DFT results

When Ba2LaNbO6 (C2/m) is calculated with DFT (r2SCAN), the formation energy per atom is -3.4 eV/atom.

We ran DFT-PBEsol on Hf2N5Si3 (I4/mmm) and found that its formation energy per atom is -0.8 eV/atom.

When monoclinic ferrocene (C10H10Fe) (pressure: 2 GPa) is calculated with rVV10 (remark: doubtful), the harmonic average of the effective mass of holes over crystal directions is 8.676 m_0.

We ran DFT (r2SCAN) on Ti3Ga (I4/mmm) and found that its formation energy per atom is -0.3 eV/atom.

When Al2Fe5Ga (P4/mmm) is calculated with PET-OMat-S (machine-learned potential), the arithmetic mean of the Voigt and Reuss shear moduli is 59.73 GPa, the polycrystalline Young's modulus (Hill) is 146.3 GPa, the Γ-point frequency of the computational cell's topmost phonon branch is 381.0 1/cm, the ΔE vs. I4/mmm order is 1.463 meV atom⁻¹ and the VRH Poisson's ratio is 0.225.

We ran PET-MAD-S 1.6 (machine-learned potential) on Br4Na2Zn (Cmmm) (-1% biaxial strain parallel to (001)) and found that its ΔE vs. the undeformed cell is 0.590 meV atom⁻¹ and its mean in-plane normal stress in the tension-positive convention is -0.344 GPa.

We ran DFT (LDA) on C12H4F4At2O2 (P-1) (remark: doubtful) and found that its electron effective mass is 2.50 m_0.

When C4H20Cl6Ir2O6 (P-1) is calculated with HSE06+D3, the atomic volume is 11 Å³/atom.